First-principles data

Calculations on the reaction HfCp(NMe2)3 → Hf(C5H5)(NMe2)2* + NMe2* (HfCp(NMe2)3 = (cyclopentadienyl)tris(dimethylamido)hafnium) at a full inhibitor layer of 1,2,4-triazole (bound by triazole → C2H3N3*; 3.8 per nm²), less one molecule per cell, on Ru (0001), bare (slab cell with a surface area of 1.57 nm²) with r2SCAN+rVV10 (remark: an unconfirmed saddle) yield a Bader charge of the reacting Ru atom at the transition state of 0.25 e, a Bader charge of the reacting Hf atom at the transition state of 2.38 e and a Bader charge of the reacting N atom at the transition state of -1.05 e.